DFT results

Task: estimate the LAK on r2SCAN geometries result for β-Ga2O3:V (C2/m) with [V] = 3.2×10²¹ cm⁻³ (8.33% of the Ga sites) (periodically repeated neutral dopants, site with 6 O neighbors, r2SCAN lattice constants of the pristine host, no SOC) (remark: not checked against measurements).
Answer: mean energy of the second-lowest majority-spin V d level in the conduction band relative to the VBM 5.93 eV, minimum energy of the second-lowest majority-spin V d band within the conduction band, measured from the valence-band edge 5.16 eV, E_top of the second-lowest majority-spin V d conduction-band level − E_VBM 6.78 eV, electron occupancy of the next-to-lowest majority-spin V d level lying in the conduction band 0.0 % and V-projected weight of the second-lowest majority-spin V d level within the conduction band 62 %